DFT results

TiZrHf2O8 in No. 82 by GGA-PBEsol -> a 5.007 Å, lattice parameter c 10.34 Å